ZnIn3AsTe4 (space group P1) by PET-OMat-S+D3(BJ) (machine-learned potential) -> arithmetic mean of the Voigt and Reuss shear moduli 17.82 GPa, VRH-averaged elastic modulus E 45.12 GPa, VRH Poisson's ratio 0.266, longitudinal sound speed in the polycrystalline material 3.119 km/s, shear sound speed (polycrystalline) 1.760 km/s, Debye temperature Θ_D from the average sound velocity 183.7 K
SnGeTe (space group P4/nmm) by MACE-MPA-0 (machine-learned potential) -> arithmetic mean of the Voigt and Reuss shear moduli 10.20 GPa, VRH-averaged elastic modulus E 26.91 GPa, elastic tensor component C11 56.16 GPa, elastic tensor component C12 31.40 GPa, elastic tensor component C13 13.52 GPa, elastic tensor component C33 24.05 GPa
cubic strontium fluoride, starting from the orthorhombic Pnma phase by PET-OMAD-S (machine-learned potential) -> arithmetic mean of the Voigt and Reuss shear moduli 35.64 GPa, VRH-averaged elastic modulus E 92.16 GPa, VRH Poisson's ratio 0.293, longitudinal sound speed in the polycrystalline material 5.276 km/s, shear sound speed (polycrystalline) 2.855 km/s, Debye temperature Θ_D from the average sound velocity 377.2 K; vs expt.: shear modulus 34.95 GPa (fluorite, 298 K, Hill average of single-crystal constants, ultrasonic pulse), Young's modulus 85 GPa (single crystal), Poisson's ratio 0.29 (cubic, polycrystal, 293 K), longitudinal speed of sound 5.228 km/s (260 K, Hill average of single-crystal elastic constants), transverse speed of sound 2.84 km/s (fluorite, polycrystal), Debye temperature 380 K
Rb2LiAlCl6 (space group Fm-3m) by MACE-MPA-0 (machine-learned potential) -> arithmetic mean of the Voigt and Reuss shear moduli 11.94 GPa, VRH-averaged elastic modulus E 30.87 GPa, elastic tensor component C11 34.85 GPa, elastic tensor component C12 19.77 GPa, elastic tensor component C44 16.26 GPa, VRH Poisson's ratio 0.292
LaAuZn2Ge (space group I4mm) by PET-OMat-S (machine-learned potential) -> arithmetic mean of the Voigt and Reuss shear moduli 33.36 GPa, VRH-averaged elastic modulus E 87.83 GPa, elastic tensor component C11 119.3 GPa, elastic tensor component C12 51.88 GPa, elastic tensor component C13 66.97 GPa, elastic tensor component C33 106.8 GPa
Ti4GaSn (space group C2/m) by PET-OMAD-S (machine-learned potential) -> arithmetic mean of the Voigt and Reuss shear moduli 59.96 GPa, VRH-averaged elastic modulus E 153.4 GPa, VRH Poisson's ratio 0.279, longitudinal sound speed in the polycrystalline material 5.589 km/s, shear sound speed (polycrystalline) 3.095 km/s, Debye temperature Θ_D from the average sound velocity 400.8 K
In3GaP3Sb (space group Cm) by MACE-MPA-0 (machine-learned potential) -> arithmetic mean of the Voigt and Reuss shear moduli 25.07 GPa, VRH-averaged elastic modulus E 65.59 GPa, VRH Poisson's ratio 0.308, estimated Vickers hardness (empirical correlation) 3.785 GPa, longitudinal sound speed in the polycrystalline material 4.343 km/s, shear sound speed (polycrystalline) 2.286 km/s
Sc3Cu2Zn3 (space group P-62m) by PET-OMAD-S (machine-learned potential) -> arithmetic mean of the Voigt and Reuss shear moduli 33.99 GPa, VRH-averaged elastic modulus E 90.02 GPa, elastic tensor component C11 130.5 GPa, elastic tensor component C12 60.51 GPa, elastic tensor component C13 73.65 GPa, elastic tensor component C33 96.65 GPa
L10 PdCu (space group P4/mmm) by PBEsol -> arithmetic mean of the Voigt and Reuss shear moduli 52.16 GPa, VRH-averaged elastic modulus E 143.0 GPa, elastic tensor component C11 206.6 GPa, elastic tensor component C12 173.4 GPa, elastic tensor component C44 104.9 GPa, E − E(CsCl-type) 0.92 meV per atom
CuAgAl2O4 (space group P-6m2), superlattice with 1/1 periodicity by PET-OMat-S (machine-learned potential) -> arithmetic mean of the Voigt and Reuss shear moduli 68.94 GPa, VRH-averaged elastic modulus E 180.2 GPa, frequency of the highest optical mode at Γ in the computed cell 781.8 1/cm, VRH Poisson's ratio 0.307
NbInO2 (space group R-3m) by MACE-MPA-0 (machine-learned potential) -> arithmetic mean of the Voigt and Reuss shear moduli 42.31 GPa, VRH-averaged elastic modulus E 113.1 GPa, elastic tensor component C11 176.0 GPa, elastic tensor component C12 91.55 GPa, elastic tensor component C13 57.20 GPa, elastic tensor component C33 285.5 GPa
In5P4Sb (space group I-4) by GFN1-xTB (tight binding) -> arithmetic mean of the Voigt and Reuss shear moduli 19.86 GPa, VRH-averaged elastic modulus E 53.94 GPa, elastic tensor component C11 84.44 GPa, elastic tensor component C12 50.55 GPa, elastic tensor component C13 54.17 GPa, elastic tensor component C33 83.08 GPa
beryllium oxide (space group P4_2/mnm) by r2SCAN -> arithmetic mean of the Voigt and Reuss shear moduli 138.2 GPa, VRH-averaged elastic modulus E 339.6 GPa, elastic tensor component C11 345.2 GPa, elastic tensor component C12 135.5 GPa, elastic tensor component C13 111.6 GPa; vs expt.: BeO (wurtzite, P63mc): shear modulus 165.33 GPa (298 K, Hill average of single-crystal elastic constants, ultrasonic pulse), Young's modulus 310 GPa (ceramic, 298 K)
MgVN2 (space group R-3m) by MACE-MPA-0 (machine-learned potential) -> arithmetic mean of the Voigt and Reuss shear moduli 104.8 GPa, VRH-averaged elastic modulus E 260.9 GPa, elastic tensor component C11 315.9 GPa, elastic tensor component C12 98.35 GPa, elastic tensor component C13 95.26 GPa, elastic tensor component C33 327.4 GPa
CdIn2GeSb2As2 (space group Fmm2) by LDA -> arithmetic mean of the Voigt and Reuss shear moduli 25.13 GPa, VRH-averaged elastic modulus E 65.27 GPa, frequency of the highest optical mode at Γ in the computed cell 234.2 1/cm, E_mix (ref. CdIn2GeAs4 and CdIn2GeSb4, both I-42m) 22.21 meV per atom, VRH Poisson's ratio 0.299, longitudinal sound speed in the polycrystalline material 3.883 km/s
Zr3Ga5 (space group Pmmm) by PET-MAD-S 1.6 (machine-learned potential) -> arithmetic mean of the Voigt and Reuss shear moduli 49.02 GPa, VRH-averaged elastic modulus E 124.6 GPa, VRH Poisson's ratio 0.271, longitudinal sound speed in the polycrystalline material 4.681 km/s, shear sound speed (polycrystalline) 2.625 km/s, Debye temperature Θ_D from the average sound velocity 330.9 K
AgLaF4 (space group P4/mmm) by LDA -> arithmetic mean of the Voigt and Reuss shear moduli 24.27 GPa, VRH-averaged elastic modulus E 66.78 GPa, elastic tensor component C11 160.2 GPa, elastic tensor component C12 76.08 GPa, elastic tensor component C13 60.85 GPa
magnesium germanium arsenide (space group I-42d) by r2SCAN -> arithmetic mean of the Voigt and Reuss shear moduli 29.46 GPa, VRH-averaged elastic modulus E 75.98 GPa, elastic tensor component C11 92.61 GPa, elastic tensor component C12 44.28 GPa, elastic tensor component C13 48.78 GPa, elastic tensor component C33 74.71 GPa
InGaTe5 (space group I-4) by PET-OMAD-S (machine-learned potential) -> arithmetic mean of the Voigt and Reuss shear moduli 18.17 GPa, VRH-averaged elastic modulus E 43.41 GPa, frequency of the highest optical mode at Γ in the computed cell 204.4 1/cm, E_mix (ref. Ga2Te5 and In2Te5, both I4/m) 4.860 meV per atom, VRH Poisson's ratio 0.194, longitudinal sound speed in the polycrystalline material 2.785 km/s
Ti3Pt3Ge2Sn (space group I-4m2) by PET-OMAD-S (machine-learned potential) -> arithmetic mean of the Voigt and Reuss shear moduli 59.49 GPa, VRH-averaged elastic modulus E 157.8 GPa, elastic tensor component C11 241.5 GPa, elastic tensor component C12 91.56 GPa, elastic tensor component C13 122.6 GPa, elastic tensor component C33 206.6 GPa
Y3Fe2Hg (space group P4/mmm) by HSE06 (remark: not the ground state; doubtful) -> arithmetic mean of the Voigt and Reuss shear moduli 34.91 GPa, VRH-averaged elastic modulus E 88.19 GPa, elastic tensor component C11 90.21 GPa, elastic tensor component C12 53.68 GPa, elastic tensor component C13 44.19 GPa, elastic tensor component C33 94.43 GPa
Sn2TeSe6 (space group P-31m) by rVV10 -> arithmetic mean of the Voigt and Reuss shear moduli 14.29 GPa, VRH-averaged elastic modulus E 37.16 GPa, elastic tensor component C11 78.37 GPa, elastic tensor component C12 30.43 GPa, elastic tensor component C13 18.78 GPa, elastic tensor component C33 28.20 GPa
PtAl6Ge2 (space group P-62m) by PET-OMAD-S (machine-learned potential) -> arithmetic mean of the Voigt and Reuss shear moduli 40.95 GPa, VRH-averaged elastic modulus E 107.0 GPa, elastic tensor component C11 159.4 GPa, elastic tensor component C12 81.91 GPa, elastic tensor component C13 51.61 GPa, elastic tensor component C33 145.6 GPa
CsZn4P2As (space group P4/mmm) by PBEsol -> arithmetic mean of the Voigt and Reuss shear moduli 25.53 GPa, VRH-averaged elastic modulus E 63.46 GPa, elastic tensor component C11 103.8 GPa, elastic tensor component C12 15.50 GPa, elastic tensor component C13 21.33 GPa, elastic tensor component C33 57.18 GPa